Q: What does PBE0-D3(BJ)//ωB97X-D3(BJ) give for the homogeneous gas-phase protolytic reaction between ZnCl₂ and HCOOH producing Zn(HCOO)Cl and HCl (remark: the same calculation in ωB97M-V missed its lab check on activation energies; the saddle lies below the separated products)?
A: The enthalpy barrier at 298 K with respect to the free reactants on the singlet potential energy surface is 7.4 kJ mol⁻¹.

Task: estimate the r²SCAN result for an O atom (bonded to 3 In; 2.41 Å from the defect) at interstitial H (charge +1; as a hydroxyl; nearest metals In at 2.3 Å, In at 2.6 Å, Zn at 2.6 Å, In at 2.6 Å and In at 2.8 Å) in amorphous In-Ga-Zn oxide (In:Ga:Zn = 4:1:1) (remark: such values missed their lab check; a learned potential made the glass).
Answer: C_Q(¹⁷O) 5.35 MHz and asymmetry parameter of the nuclear quadrupole interaction 0.29

Q: What does r²SCAN give for an O atom (bonded to 2 In and 1 Ga; 3.92 Å from the defect) at an O vacancy (charge +2; the missing O was bonded to 1 In, 1 Ga and 1 Zn; nearest metals Ga at 2.1 Å, In at 2.5 Å, Zn at 2.5 Å, In at 3.3 Å and Ga at 3.4 Å) in low-density non-crystalline InGaZnO₄ (mass density 4.75 g/cm³) (remark: not checked against measurements; a learned potential made the glass; without the cell's charged background, about 0.2 eV higher per unit of positive charge; with the core hole its sign may differ)?
A: The initial-state O 1s core-level binding energy shift relative to the O average in the defect-free film is -0.12 eV and the O 1s BE shift (initial state only, same atom, defective minus pristine) is 0.12 eV.

Task: estimate the ωB97M-V//ωB97X-D3(BJ) result for WCl₂(NH₂)⁺ formation from gaseous WCl₃(NH₂)⁺ by neutral loss of Cl (remark: not checked against measurements; a ground state's spin is unsure).
Answer: dissociation energy D_0 4.00 eV

Q: What does HSE06 on r2SCAN+rVV10 geometries give for polar orthorhombic (Pca21) HfO2 with Gd on 12.5% of the cation sites, Ti on 6.25% of the cation sites and compensating vacancies on 3.12% of the O sites (stress-free, one quasi-random Hf26Gd4Ti2O62 cell, uniform polarization reversal with oxygen crossing the cation planes, through Pbcm) (remark: not checked against measurements; the polar phase is strongly distorted)?
A: The polarisation switching barrier is 164.6 meV per formula unit.

Q: What does r2SCAN+rVV10 give for the reaction SiH2I2 → SiH2I* + I* on clean TiN(100) surface (1.16 nm² supercell) (remark: not checked against measurements)?
A: The ΔE, separated reactants → adsorbed products is -2.47 eV.

Task: estimate the PBE0-D3(BJ)/SMD//B3LYP-D4 result for the aqueous cleavage of the Si-O bond of SiH3-OSiH3 (a cluster model of hydrogen silsesquioxane) by acid hydrolysis with H3O⁺ (3 added explicit waters, c(etchant) = 1 mol/L, along the associative path) (remark: this method missed its lab check; the change with temperature is unreliable; probably too high, as the hydronium must stay beside the bond).
Answer: log10 of the pseudo-first-order Eyring rate constant per bond in s⁻¹ at 80 °C and 1 mol/L etchant 0.9 and log10 of the pseudo-first-order Eyring rate constant per bond in s⁻¹ at 160 °C and 1 mol/L etchant 1.6

Task: estimate the HSE06-D3(BJ)//r2SCAN+rVV10 result for the reaction MoO2Cl* + H2 → MoHO2* + HCl on amorphous MoO3 with 4.1 OH per nm² (a model of molybdenum's native oxide), carrying the product of O-H* + MoO2Cl2 → O-MoO2Cl* + HCl (1.46 nm² supercell) (remark: not checked against measurements; one patch of a glass that a learned potential made; the precursor's own reaction is doubtful).
Answer: ΔE, separated reactants → adsorbed products 0.84 eV, reaction energy from the separated reactants to the separated products 1.14 eV, reaction energy from the separated reactants to the separated products, with the surface annealed 1.01 eV and E_des of the gaseous product 0.31 eV

Q: What does rev-vdW-DF2 give for the reaction Ru(C₂H₅)* + H* → Ru* + C₂H₆* on Ru(0001) (remark: this method missed its lab check; only an estimate, as no saddle converged)?
A: The E_act vs. separately adsorbed reactants is 0.82 eV.

Q: What does r²SCAN give for Si at the coincidence interface of Ir(111) with Si-terminated 3C-SiC(111) (substituting on the most compressed Ir site, one solute atom per 0.77 nm², matched at 4:3 surface cells, rotated by 30°, SiC strained by 1.9% and 1.9%) (remark: not checked against measurements; an idealized interface, with no sites tried inside the SiC)?
A: The solute binding energy relative to a substitutional site in bulk Ir, negative if bound is -0.08 eV.

Task: estimate the GGA-PBEsol result for Hf-doped Cu Σ5 (310)[001] symmetric tilt grain boundary (fcc) (Γ = 1/0.81 atoms/nm²) (remark: only its sign in r2SCAN was checked against measurements).
Answer: Rice-Wang ΔW_sep per solute, most favorable free-surface site on either side of the fracture (< 0 embrittling) 1.24 eV

Task: estimate the r2SCAN+rVV10 result for layered hexagonal (held flat) AlN with Mg on 16.7% of the cation sites and Ta on 8.33% of the cation sites (clamped to the wurtzite phase's (0001) plane at 0% biaxial strain, one quasi-random Al36Mg8Ta4N48 cell).
Answer: cell volume per cation 19.39 Å³, lattice constant ratio (c/a) 1.393 and σin-plane, mean (+ tensile, − compressive) -30.4 GPa

Q: What does transition-state theory on HSE06-D3(BJ)//r2SCAN+rVV10 give for the reaction [C2H5O]* + HfCl4 → Cl* + [C2H5O]HfCl3 at a full inhibitor layer of ethanol (bound by EtOH + OH* → C2H5O* + H2O; 4.1 per nm²) on a-TiO₂ with a surface OH coverage of 4.1 per nm² (1.46 nm² surface unit cell, gas-phase pressure of 10 Pa) (remark: not checked against measurements; a higher saddle may lie on the way; no saddle was found; one patch of a glass that a learned potential made; the adsorbed product is only the whole precursor, with a bridging ligand; the products lie above the transition state; with estimated vibrations)?
A: The log10 of net reaction events per site per second at 150 °C, disregarding competing reactions is -1.0, the log10 of net reaction events per site per second at 250 °C, disregarding competing reactions is 3.0 and the log10 of net reaction events per site per second at 350 °C, disregarding competing reactions is 4.1.

Task: estimate the LC-ωPBE-D3(BJ)/SMD//B3LYP-D4 with no outer waters result for the aqueous conversion of [Cu(S2O3)(H2O)3] (square pyramidal, doublet, ligand bound by 1 S and 1 sulfuryl O) to [Cu(S2O3)(H2O)5] (octahedral, doublet, ligand bound by 1 S) (balanced by liquid water; ligand, in any protonation state: thiosulfate) (remark: not checked against measurements).
Answer: standard ΔG at 25 °C 28.0 kJ mol⁻¹

Task: estimate the B2GP-PLYP-D3(BJ)//ωB97X-D3(BJ) result for ion-pair production in the gas phase (e + MoF₅(NCO) → MoF₅⁺ + NCO⁻ + e) (remark: not checked against measurements).
Answer: thermodynamic threshold energy at 0 K 9.10 eV

Q: What does r2SCAN with HSE06 band edges give for the point defect Cr(Hf) in ferroelectric orthorhombic hafnium dioxide (remark: less sure for a partly filled d or f shell; a charge may not be stable; the carriers may be the host's own; the host's gap may be too narrow; this method missed its lab check)?
A: The transition level ε(2-/4-) measured from the VBM is 5.86 eV and the transition level ε(2-/4-) measured down from the CBM is 0.23 eV.

Task: estimate the PBE0-D3(BJ)//ωB97X-D3(BJ) result for gaseous MnCl3 (name: manganese trichloride) (remark: not checked against measurements).
Answer: ionisation energy (vertical) 10.82 eV, adiabatic ionization energy (rearranged cation) 10.39 eV, vertical electron affinity (VEA) 3.80 eV, EA_ad 4.48 eV and negative-ion vertical detachment energy 5.06 eV

Task: estimate the optB88-vdW//PBE0-D3(BJ) result for the gas-phase reaction Al(dmap)I2 → AlI2 + dmap (dmap: 1-dimethylamino-2-propoxide) (remark: not checked against measurements).
Answer: molar enthalpy of reaction at 298 K 503.0 kJ mol⁻¹

Task: estimate the r2SCAN+rVV10 result for polar o-Hf₀.₅Zr₀.₅O₂ with 12.5% of the cations replaced by Dy and 3.12% of the O sites left vacant as compensation (relaxed lattice parameters and positions (zero stress), one Hf₁₄Zr₁₄Dy₄O₆₂ SQS, no configurational averaging).
Answer: ECN of Dy 6.8, average bond distance of Dy to its bonded neighbors 2.298 Å, ECN of Hf 6.5, average bond distance of Hf to its bonded neighbors 2.122 Å, ECN of Zr 6.6 and average bond distance of Zr to its bonded neighbors 2.143 Å

Task: estimate the B3LYP-D4/C-PCM result for the second transition state in the aqueous cleavage of the B-O bond of B(OH)2-OSi(OH)3 (a cluster model of borosilicate glass) by NH2O⁻ (3 further explicit waters, etchant at 1 mol/L, associative path; at this point: B-O breaks).
Answer: r(B–O_leaving) 2.150 Å and imaginary frequency magnitude 172 cm⁻¹

Q: What does r²SCAN give for an O atom (bonded to 1 Ga and 2 Zn; to 1 In, 1 Ga and 2 Zn without the defect; 2.44 Å from the defect) at an O vacancy (charge +2; the missing O was bonded to 4 Zn; nearest metals Zn at 2.0 Å, Zn at 2.1 Å, Zn at 2.2 Å, Zn at 2.8 Å and Zn at 3.3 Å) in a-In–Ga–Zn–O with cation ratio In:Ga:Zn = 1:1:4 (remark: such values missed their lab check; a learned potential made the glass)?
A: The C_Q(¹⁷O) is 3.97 MHz and the asymmetry parameter of the nuclear quadrupole interaction is 0.15.

Q: What does r²SCAN give for the point defect Asᵢ in wurtzite beryllium monoxide (P6₃mc) (remark: the guest may have taken a host atom's site; this charge state isn't settled)?
A: The r_min(As–Be), charge state q = -3 is 1.98 Å.

Task: estimate the rev-vdW-DF2 on r2SCAN+rVV10 geometries result for one Kr atom in amorphous organosilicate dielectric (SiCOH) averaging 0.33 methyl groups per silicon atom (simulated as Si₃₀C₁₀O₅₅H₃₀) (diffusion bottleneck in one simulation cell, ring of 12 Si + 12 O, center 1.58 Å from the nearest unperturbed host atom, closest contact d(Kr–H) = 2.65 Å) (remark: not checked against measurements; the glass is a bond-switching model).
Answer: permeation energy barrier ΔE_perm (top of the easiest pathway through the glass, with the free gas as zero) 0.73 eV and migration barrier from the lowest-energy site to the highest saddle point on the most favorable path through the glass 1.05 eV

Q: What does GGA-PBEsol give for Sn-doped polar orthorhombic ZrO₂ (Pca2₁) with Sn on 25% of cation sites (zero stress, single Zr₂₄Sn₈O₆₄ SQS cell, homogeneous polarization switching with polar and spacer layers interchanged) (remark: the same calculation in r2SCAN+rVV10 missed its lab check; real films switch at far lower fields)?
A: The forward-switching intrinsic Ec, from the steepest gradient of the energy–polarization path is 4.9 MV/cm and the intrinsic coercive field from max. dE/dP along the path, backward switching is 6.1 MV/cm.

Task: estimate the r2SCAN+rVV10 result for single bismuth adatom on suspended monolayer InSe without defects (remark: this method missed its lab check).
Answer: E_bind at the most favourable binding site, free-atom reference, positive when bound 0.27 eV, energy at the top of the pass-through barrier, relative to the atom far from the sheet 1.41 eV, most favourable site energy per Bi atom relative to bulk Bi 2.27 eV and ΔETS for passing through the sheet (ref. bulk Bi) 3.96 eV

Q: What does optB88-vdW on rev-vdW-DF2 geometries give for an ordered monolayer of the phosphonic acid C10H6F17O3P (R-PO(OH)2 → RPO3H* + H*, R = 1H,1H,2H,2H-perfluorodecyl, H* on a surface anion) on clean (001) surface of monoclinic WO₃ (remark: this kind of calculation missed its lab check; at one density or more, protons moved, so the layer isn't quite the equation's product)?
A: The packing density with the lower energy per molecule (1.84 vs. 3.69) is 1.84 molecules/nm².

Q: What does r2SCAN + Boltzmann transport (3- and 4-phonon scattering) give for zinc-blende gallium monoarsenide (remark: only informally compared with measurements)?
A: The κL (300 K, isotopically pure) is 43.6 W/(m K).

Q: What does r2SCAN ΔSCF on r2SCAN+rVV10 geometries give for a C atom (in C2F3O; bonded to O and C, and to Si and Ni of the surface) of reacted CF3COOH (split into OH (on Si) and C2F3O (on Ni and Si)) on pristine NiSi(010) in the Pnma setting with b as the smallest lattice parameter (at a coverage of 0.89/nm²) (remark: its lab check passed, but had no case like this; the thin slab distorts; the surface is metastable, as it has a lower form; other products may be lower)?
A: The C 1s BE (vs. EF, one-point calibration to experiment) is 284.41 eV.

Task: estimate the harmonic transition-state theory on rev-vdW-DF2 result for the reaction Ru(CH3NC(CH3)NCH2)* → Ru* + CH3NC(CH3)NCH2* on Al-terminated RuAl(100) (remark: this method missed its lab check on barriers).
Answer: decadic logarithm of the forward rate coefficient in s⁻¹ at 200 °C -1.2, decadic logarithm of the forward rate coefficient in s⁻¹ at 300 °C 1.4, decadic logarithm of the forward rate coefficient in s⁻¹ at 400 °C 3.2 and lg(k_rev/s⁻¹) at 300 °C, site-normalised, unit coverages 2.3

Q: What does ωB97X-D3(BJ) give for the gas-phase insertion TS for SiHCl₃ + SiH₂ → SiH₂ClSiHCl₂ (along the singlet reaction coordinate)?
A: The imaginary frequency magnitude is 185 cm⁻¹ and the overall charge on the first reactant's atoms by Hirshfeld (stockholder) partitioning is 0.04 e.

Q: What does HSE06 on r2SCAN geometries give for an In atom (bonded to 5 O at 2.06 to 2.44 Å) in amorphous In-Ga-Zn oxide (In:Ga:Zn = 3:2:1) (defect-free, quenched sample 2) (remark: such values missed their lab check, which had only other elements; a learned potential made the glass; the sign means little, as η is near 1)?
A: The quadrupole coupling constant C_Q of ¹¹⁵In is 216 MHz.

Q: What does HSE give for Cu on Zn's site in wurtzite ZnO (P63mc) (charge +1, spin 1, about C1 symmetry, nucleus: Zn with 4 O at 1.95 to 2.04 Å, 3.27 Å from the atom with the most spin)?
A: The quadrupole coupling constant of ⁶⁷Zn is 12.1 MHz, the nuclear quadrupole coupling asymmetry η is 0.24, the integrated spin magnetization in the atom's Voronoi volume is 0.004 electrons, the net s-electron spin within the atom's projector augmented-wave sphere is -0.002 electrons and the d contribution to the site's PAW-sphere spin magnetisation is 0.007 electrons.